Calculations on Au3Sr2 [Immm] with DFT (r2SCAN) yield a ħω_p (intraband, unscreened) of 4.73 eV, a minimum unscreened plasma energy over polarizations of 4.09 eV, a ħω of the lowest plasmon of 7.79 eV, a plasmonic FOM (−Re ε/Im ε) at 633 nm of 0.62, a total solar absorptance of an opaque surface of 41 % and a VLT (10 nm film) of 44 %.